Simulation summary

Q: What does N12-SX give for SrCaAu2Bi2 [P3m1] (1 + 1 superlattice)?
A: The calculated band gap is 0.00 eV.

Q: What does HSE06+D3 give for a nanosheet of LuOBr (two layers, parallel, Br over O)?
A: The calculated band gap is 5.16 eV.

Task: estimate the PBEsol+DMFT result for RhPt2Ga2 [Cmmm, No. 65].
Answer: calculated band gap 0.00 eV

Task: estimate the B3LYP result for CuBSeS [I2_12_12_1, No. 24] (1 + 1 superlattice).
Answer: calculated band gap 3.12 eV

Q: What does HSE12s give for anti-Ruddlesden–Popper Ca4As2O [I4/mmm, No. 139]?
A: The calculated band gap is 1.97 eV.

Q: What does HSE06 give for AgScS2 [I-42d, No. 122]?
A: The calculated band gap is 2.87 eV.

Task: estimate the HSE06@PBE result for ZrSnSe2S2 [C2, No. 5] (1 + 1 superlattice).
Answer: calculated band gap 1.89 eV

Task: estimate the WC result for ordered In2Te0.5S0.5 [Cm, No. 8] (1 + 1 superlattice).
Answer: calculated band gap 0.00 eV

Task: estimate the HSE06 result for Ru2CoNi2Al3 [R3m, No. 160].
Answer: calculated band gap 0.00 eV

Q: What does PBEsol+DMFT give for ScNbN2 [R3m, No. 160]?
A: The calculated band gap is 0.29 eV.

Q: What does HSE06 give for Ca4AgAuN2 [C2/m, No. 12] (2 + 2 superlattice)?
A: The calculated band gap is 0.00 eV.

Q: What does SCAN give for RbGaS2 [Ama2]?
A: The calculated band gap is 3.40 eV.

Task: estimate the v2-sregTM result for SmAgPb [P6_3mc, No. 186].
Answer: calculated band gap 0.00 eV

Task: estimate the M06-SX result for Cr4Mn6AlIn [P4/mmm] (1 + 1 superlattice).
Answer: calculated band gap 0.00 eV

Task: estimate the HSE06 result for a sheet of CrSCl.
Answer: calculated band gap 3.29 eV

Q: What does HSE06 give for Sr2MgZnN [P4/mmm]?
A: The calculated band gap is 0.00 eV.

Q: What does AM05 give for SrNiCuGe [P6_3mc, No. 186]?
A: The calculated band gap is 0.00 eV.

Q: What does SCAN+rVV10 give for fluorite-type PtAl2 [Fm-3m, No. 225]?
A: The calculated band gap is 0.00 eV.
As measured, it has a band gap of 0 eV (a metal, no gap).

Task: estimate the HISS result for TiPt4 [R-3m, No. 166].
Answer: calculated band gap 0.00 eV

Q: What does r2SCAN give for Al2PBi [R-3m, No. 166]?
A: The calculated band gap is 0.00 eV.

Task: estimate the r2SCAN result for ordered Mo0.5W0.5Al5 [P312, No. 149] (1 + 1 superlattice).
Answer: calculated band gap 0.00 eV

Q: What does PBEsol give for IrRhSi2 [Pmn2_1, No. 31] (2 + 2 superlattice)?
A: The calculated band gap is 0.00 eV.

Task: estimate the PBEsol result for AgHgAlGaO4 [P3m1, No. 156] (1 + 1 superlattice).
Answer: calculated band gap 0.00 eV

Task: estimate the LDA result for Y2TaNbO8 [P2/c, No. 13] (2 + 2 superlattice).
Answer: calculated band gap 3.60 eV